Calculated properties

When a substitutional Rh impurity at the Zn site (RhZn) in rhombohedral ZnInGaO₄ (indium gallium zinc oxide) (space group R3m) is calculated with r2SCAN, the Bader charge on Rh for defect charge state q = +3 is 1.73 e, the Bader charge on Rh for defect charge state q = +2 is 1.54 e, the Bader charge on Rh for defect charge state q = +1 is 1.33 e and the Bader charge on Rh for defect charge state q = 0 is 0.98 e.
When a substitutional Rh impurity at the Sn site (RhSn) in rutile tin dioxide (space group P4₂/mnm) is calculated with r2SCAN (remark: this charge state isn't settled), the Bader charge on Rh for defect charge state q = +2 is 1.93 e.